DFT results

Calculations on S at the Σ11 (113)[11̄0] symmetric tilt grain boundary in bcc Mo (one segregated atom for every 0.99 nm² of boundary) with r2SCAN (remark: not checked against measurements) yield an E(solute at its most stable site on either fracture surface) − E(solute on a substitutional site in bulk Mo) of -4.83 eV.